Simulation summary

compound; symmetry; system; method; remark; result
rutile GeO₂; P4₂/mnm; Si atom occupying an O lattice site, each chemical potential set to the energy per atom of the pure element; r²SCAN with HSE06 band edges; "an unsure finite-size correction; not checked against measurements"; "formation energy with Fermi level in mid gap 3.86 eV; most stable charge with Fermi level in mid gap 4 e"
ordered AlSb₀.₅As₀.₅; P4̄m2; Ta in an interstitial position, chemically ordered alloy, elemental reservoirs (Δμi = 0 for all species); r²SCAN+rVV10 with HSE06 band edges; "a lower state may be missing; not checked against measurements"; "formation energy with Fermi level in mid gap 2.77 eV; most stable charge with Fermi level in mid gap 2 e"
Si₂CN₄; Aea2; Pt atom occupying a Si lattice site, each chemical potential set to the energy per atom of the pure element; rev-vdW-DF2 with HSE06 band edges; not checked against measurements; "formation energy with Fermi level in mid gap 7.00 eV; most stable charge with Fermi level in mid gap -1 e"
ordered In₀.₂₅Al₀.₇₅P; P4̄3m; Ca atom occupying an Al lattice site, chemically ordered alloy, elemental reservoirs (Δμi = 0 for all species); rev-vdW-DF2 with HSE06 band edges; "not converged with the cell's size; not checked against measurements"; "formation energy with Fermi level in mid gap 0.74 eV; most stable charge with Fermi level in mid gap -1 e"
ordered Mg₀.₁₂₅Zn₀.₈₇₅Se; F4̄3m; Ag atom occupying a Mg lattice site, chemically ordered alloy, elemental reservoirs (Δμi = 0 for all species); rev-vdW-DF2 with HSE06 band edges; not checked against measurements; "formation energy with Fermi level in mid gap 2.98 eV; most stable charge with Fermi level in mid gap -1 e"
ordered inverse spinel Zn₂SnO₄; P4₁22; Zr atom occupying a Sn lattice site, each chemical potential set to the energy per atom of the pure element; r²SCAN with HSE06 band edges; not checked against measurements; "formation energy with Fermi level in mid gap -4.92 eV; most stable charge with Fermi level in mid gap 0.00 e"
hexagonal La₂O₃; P3̄m1; In atom occupying a La lattice site, each chemical potential set to the energy per atom of the pure element; rev-vdW-DF2 with HSE06 band edges; not checked against measurements; "formation energy with Fermi level in mid gap 5.55 eV; most stable charge with Fermi level in mid gap 0.00 e"
ordered Mg₀.₅Zn₀.₅Se; P4̄m2; Na atom occupying a Zn lattice site, chemically ordered alloy, elemental reservoirs (Δμi = 0 for all species); r²SCAN+rVV10 with HSE06 band edges; not checked against measurements; "formation energy with Fermi level in mid gap 0.18 eV; most stable charge with Fermi level in mid gap -1 e"
rhombohedral YOF; R3̄m; Li atom occupying an Y lattice site, each chemical potential set to the energy per atom of the pure element; HSE06; "a hybrid suits this metal reservoir poorly; not checked against measurements"; "formation energy with Fermi level in mid gap 6.00 eV; most stable charge with Fermi level in mid gap -2 e; formation energy with Fermi level at valence band top (charge 0) 8.61 eV; formation energy with Fermi level at valence band top (charge -2) 12.64 eV"
Aurivillius-phase SrBi₂Ta₂O₉; Cmc2₁; Ga atom occupying a Ta lattice site, each chemical potential set to the energy per atom of the pure element; rev-vdW-DF2 with HSE06 band edges; not checked against measurements; "formation energy with Fermi level in mid gap 5.86 eV; most stable charge with Fermi level in mid gap -2 e"
ordered Ga₀.₂₅Al₀.₇₅P; P4̄3m; Fe in an interstitial position, chemically ordered alloy, elemental reservoirs (Δμi = 0 for all species); HSE06; "a lower state may be missing; a hybrid suits this metal reservoir poorly; not checked against measurements"; "formation energy with Fermi level in mid gap 1.52 eV; most stable charge with Fermi level in mid gap 1 e; formation energy with Fermi level at valence band top (charge +2) -0.27 eV; formation energy with Fermi level at valence band top (charge +1) 0.37 eV; formation energy with Fermi level at valence band top (charge 0) 2.29 eV"
3R-MoS₂; R3m; Ba atom occupying a Mo lattice site, each chemical potential set to the energy per atom of the pure element; r²SCAN+rVV10 with HSE06 band edges; not checked against measurements; "formation energy with Fermi level in mid gap 5.62 eV; most stable charge with Fermi level in mid gap -1 e"
luzonite Ga3AlAs4; P-43m; interstitial H, an ordered alloy, with the pure elements as reservoirs; HSE06; "a lower state may be missing; not checked against measurements"; "formation energy with Fermi level in mid gap 1.46 eV; most stable charge with Fermi level in mid gap 1 e; formation energy with Fermi level at valence band top (charge +1) 0.62 eV; formation energy with Fermi level at valence band top (charge -1) 2.42 eV"
ferroelectric LiTaO₃; -; Gd atom occupying a Ta lattice site, each chemical potential set to the energy per atom of the pure element; HSE06; "a hybrid suits this metal reservoir poorly; the guest's 4f shell is frozen; not checked against measurements"; "formation energy with Fermi level in mid gap 2.21 eV; most stable charge with Fermi level in mid gap -2 e; formation energy with Fermi level at valence band top (charge +4) 1.07 eV; formation energy with Fermi level at valence band top (charge +3) 1.31 eV; formation energy with Fermi level at valence band top (charge +2) 2.21 eV; formation energy with Fermi level at valence band top (charge -2) 7.64 eV"
ordered In₀.₅Al₀.₅P; P4̄m2; N in an interstitial position, each chemical potential set to the energy per atom of the pure element; rev-vdW-DF2 with HSE06 band edges; "a lower state may be missing; not checked against measurements"; "formation energy with Fermi level in mid gap 1.53 eV; most stable charge with Fermi level in mid gap -1 e"
Ga7AlAs8; F-43m; Bi on Al's site, an ordered alloy, with the pure elements as reservoirs; r²SCAN with HSE06 band edges; not checked against measurements; "formation energy with Fermi level in mid gap 2.92 eV; most stable charge with Fermi level in mid gap 1 e"